formula & symmetry & case & theory & remark & result & measured \\
\hline
HfZr3N4 & Imm2 & (100) surface, 6.3 Å film & r2SCAN & - & WF 3.85 eV & - \\
Ag1 Au2 Sn1 & Cmcm, no. 63 & - & LDA (VWN) & - & electronic density of states near the Fermi level (within about 0.2 eV) 0.302 states/eV per atom & - \\
InTeI & - & sheet & r2SCAN & - & calculated largest E_g near the Fermi energy 2.361 eV; calculated occupied-unoccupied gap 2.361 eV & - \\
NbVO5 & Cm & (010) surface, 7.4 Å film & HSE03 & - & ionization potential 7.89 eV & - \\
Al9 Nb1 Ta2 & C2/m, no. 12 & (100) surface, t_film = 6.8 Å & LDA & - & surface energy γ 1.94 J m⁻² & - \\
wurtzite MgTe & P63mc & (11-20) surface, 16.0 Å film & HSE06@PBE & - & electron affinity χ 2.94 eV & - \\
PbSrHf2O6 & P4/mmm & - & r2SCAN & doubtful & effective mass of electrons 0.81 m_0 & - \\
Co1 Pt1 & Pmma, no. 51 & (001) surface, t_film = 13.7 Å & PBEsol & - & avg. NN distance r_NN 2.569 angstrom; film thickness (nucleus to nucleus) 11.88 angstrom; minimum nearest-neighbour distance 2.524 angstrom & - \\
BaScO2I & Cmcm & (100) surface, 12.1 Å film & revPBE & - & calculated E_g 1.84 eV & - \\
Pt1 Sn2 Zn1 & P-3m1, no. 164 & - & PBE & - & E_f -0.32 eV atom⁻¹ & - \\
pyrite-type ZnSe2 & Pa-3, no. 205 & (110) surface, t_film = 4.5 Å & LDA & doubtful: it includes the strain energy of another functional's geometry & surface energy γ 0.47 J m⁻² & - \\
Li1 O2 Sb1 & P4mm, no. 99 & 2D slab, N = 2 layers & LDA & - & calculated E_g 1.26 eV & - \\
Al1 Cu3 In2 O6 & C2/m, no. 12 & - & PBE+U+D3(BJ) & - & effective mass of electrons 0.43 m_0 & - \\
orthorhombic perovskite LaInO3 & - & (001) surface, t_film = 11.5 Å & PBE & - & ionization potential 5.48 eV & - \\
S5 Se1 Sn2 Ta1 & - & neutral tin on the sulfur site (site 3 of 3) in a sheet, 36-atom host supercell & PBEsol & doubtful & WF 5.52 eV & - \\
2H β-GaSe & - & neutral gallium on the selenium site, 32-atom simulation cell, Se-rich chemical potentials & PBEsol+D3(BJ) & doubtful: it includes the strain energy of another functional's geometry & E_f 3.83 eV & - \\
NiAs-type CrSb & - & - & AM05 & doubtful & average electron speed at the Fermi level 4.467 10⁵ m/s & - \\
Ni1 Ru1 Si1 & Pm, no. 6 & aluminum on the nickel site (site 4 of 4), 1 of 8 replaced & PBEsol & - & energy of substitution -0.02 eV & - \\
ordered In0.5Ga0.5Sb & P3m1, no. 156 & (11-20) surface, t_film = 4.5 Å & PBE & - & surface energy γ 0.28 J m⁻² & - \\
orthorhombic CaCl2 & Pnnm, no. 58 & antimony on the calcium site, 25% Sb substitution & TPSS & - & net μ_spin per cell 1 Bohr magnetons; largest single-site spin moment (m_max) 0.373 Bohr magnetons & - \\
P-AuBr & - & 2D slab, N = 3 layers & PBEsol+D3(BJ) & - & calculated E_g 1.59 eV & - \\
ordered W0.5Mo0.5Te2 & - & 2D slab & PBE & - & WF 4.39 eV & - \\
rutile SnO2 & - & (100) surface, t_film = 9.5 Å & HSE06 & - & calculated E_g 3.05 eV & SnO2 (P42/mnm): band gap = 3.6 eV (n-type) \\
Cd1 Cu2 S4 Ti1 & I-42m, no. 121 & neutral titanium self-interstitial, 32-atom supercell, referenced to the pure elements & PBE & doubtful: it includes the strain energy of another functional's geometry & E_f 0.84 eV & - \\
β-GaN & - & (110) surface, t_film = 4.9 Å & HSE06@PBE & - & ionization potential 6.46 eV & GaN (P63mc): ionisation energy = 7.5 eV (p-type; sum of electron affinity and band gap) \\
ordered YCI0.5Br0.5 & - & tellurium on the bromine site in a sheet, 1 of 4 replaced & PBE & - & electronic density of states near the Fermi level (within about 0.4 eV) 0.256 states/eV per atom & - \\
fluorite CaF2 & - & (111) surface, t_film = 15.6 Å & r2SCAN & - & ionization potential 8.52 eV & CaF2 (Fm-3m): ionisation energy = 11.96 eV (printed as work function, counted from valence band top) \\
silver subfluoride (Ag2F) & P-3m1 & - & PBEsol & - & electronic density of states near the Fermi level (within about 0.2 eV) 0.123 states/eV per atom & - \\
Nb6 P7 Ta1 & P-6m2, no. 187 & neutral phosphorus vacancy (site 4 of 4), 42-atom supercell, referenced to the pure elements & PBE & doubtful & E_f 3.74 eV & - \\
WRuAl & P-62m & - & PET-OMat-S (machine-learned potential) & - & polycrystalline shear modulus in the Voigt-Reuss-Hill approximation 58.70 GPa; Hill Young's modulus E_H 160.8 GPa; C11 312.8 GPa; C12 162.8 GPa; C13 184.9 GPa; C33 205.4 GPa & - \\
Mg1 O3 Zn2 & R3, no. 146 & aluminum on the zinc site (site 2 of 2), 1 of 8 replaced & MACE-MPA-0+D3(BJ) (machine-learned potential) & - & energy of substitution -2.69 eV & - \\
S1 Se1 W1 & R3m, no. 160 & 2D slab, layer count 1 & rSCAN & doubtful & electron affinity χ 3.36 eV & - \\